Computed values

| Compound | Symmetry | System | Functional | Remark | Thermopower S with 1e+18 carriers/cm³ at 300 K [uV/K] | Thermopower S with 1e+19 carriers/cm³ at 300 K [uV/K] | Thermopower S with 1e+20 carriers/cm³ at 300 K [uV/K] | Thermopower S with 1e+21 carriers/cm³ at 300 K [uV/K] |
|---|---|---|---|---|---|---|---|---|
| chalcopyrite cadmium silicon diphosphide | - | holes | r²SCAN+SOC | - | 416 | 242 | 154 | 91 |
| TaMnFeGe (tantalum manganese iron germanide) | #216 | holes | r²SCAN+SOC | The undoped crystal's own electrons and holes change the coefficient by 10 μV/K or more up to 10¹⁸ per cm³ at 600 K and up to 10¹⁹ at 900 K, and the second set's often at heavier doping and lower temperature too. Those values hang on the gap, and on giving electrons and holes the same relaxation time. HSE06 gives these bands a gap of 1.21 eV | 472 | 285 | 143 | 47 |
| pyrochlore yttrium digermanate | - | holes | HSE06+SOC | - | 768 | 569 | 372 | 181 |
| Ag₂PbGeS₄ | #40 | electron carriers | r²SCAN+SOC | The undoped crystal's own electrons and holes change the coefficient by 10 μV/K or more up to 10¹⁸ per cm³ at 900 K, and the second set's often at heavier doping and lower temperature too. Those values hang on the gap, and on giving electrons and holes the same relaxation time. r2SCAN usually makes a gap too narrow. HSE06 gives these bands a gap of 1.84 eV | -554 | -359 | -186 | -56 |